First-principles data

Calculations on perovskite-phase BaTiO3 ((110) film clamped to the lattice of SrRuO3, space group Amm2, pseudocubic axes a ≤ b) with r2SCAN+rVV10 (remark: this method missed its lab check; the cell is polar, so this may be a frozen ferroelectric's response; r2SCAN+rVV10 missed a lab check of how strain shifts anatase's soft mode) yield a soft-mode frequency along a of 204 cm-1, a soft-mode frequency along b of 204 cm-1, a soft-mode frequency along c of 131 cm-1, a soft-mode share of the ionic permittivity along a of 0.11, a soft-mode share of the ionic permittivity along b of 0.11 and a soft-mode share of the ionic permittivity along c of 0.97.

With r2SCAN+rVV10, we obtain for a (001) superlattice of rutile TiO2 and HfO2 (1 and 1 cation planes in turn, stress-free, space group Cmm2, the ideal rutile cell's axes a ≤ b) (remark: this method missed its lab check; the cell is polar, so this may be a frozen ferroelectric's response; undoped rutile TiO2 comes out much too soft) a soft-mode frequency along a of 195 cm-1, a soft-mode frequency along b of 195 cm-1, a soft-mode frequency along c of 299 cm-1, a soft-mode share of the ionic permittivity along a of 0.39, a soft-mode share of the ionic permittivity along b of 0.39 and a soft-mode share of the ionic permittivity along c of 0.95.